Q: What does r²SCAN-D4//ωB97X-D3(BJ) give for the gas-phase dissociative ionization e⁻ + MnCp(CO)2(NCMe) → Mn(CO)2(NCMe) + Cp⁺ + 2 e⁻ (NCMe: acetonitrile) (remark: not checked against measurements; the double hybrid and the other functionals disagree)?
A: The 0 K thermochemical limit for the reaction is 12.28 eV.

Task: estimate the r²SCAN-D4//ωB97X-D3(BJ) result for the gas-phase dissociative ionization e⁻ + BMe2(SiMe3) → BMe(SiMe3)⁺ + CH3 + 2 e⁻ (remark: not checked against measurements).
Answer: 0 K thermochemical limit for the reaction 9.97 eV

Q: What does PBE0-D3(BJ)//ωB97X-D3(BJ) give for the gas-phase ion-pair formation e⁻ + Mg(OH)(hfac) → Mg(hfac)⁺ + OH⁻ + e⁻ (hfac: hexafluoroacetylacetonato) (remark: not checked against measurements)?
A: The 0 K thermochemical limit for the reaction is 9.85 eV.

Q: What does CCSD(T)//ωB97X-D3(BJ) give for the gas-phase electron-impact dissociative ionization e + Rh(SiH$_{3}$)(CO)$_{3}$ → Rh(SiH$_{3}$)(CO)$_{2}$⁺ + CO + 2e (remark: not checked against measurements)?
A: The 0 K thermochemical limit for the reaction is 9.24 eV.

Task: estimate the ωB97M-V//ωB97X-D3(BJ) result for the gas-phase dissociative electron attachment e⁻ + Te(NH2)(OtBu) → Te(NH2) + OtBu⁻ (remark: not checked against measurements).
Answer: 0 K thermochemical limit for the reaction 0.57 eV

Task: estimate the CCSD(T)//ωB97X-D3(BJ) result for the gas-phase dissociative ionization e⁻ + Sn(OH)(Me-amd) → Sn(OH) + Me-amd⁺ (rearranged) + 2 e⁻ (Me-amd: N,N'-dimethylacetamidinato) (remark: not checked against measurements).
Answer: 0 K thermochemical limit for the reaction 11.83 eV

Q: What does PBE0-D3(BJ)//ωB97X-D3(BJ) give for the gas-phase dissociative ionization e⁻ + Te(SMe)2 → Te(SMe) + SMe⁺ (rearranged) + 2 e⁻ (remark: not checked against measurements)?
A: The 0 K thermochemical limit for the reaction is 10.13 eV.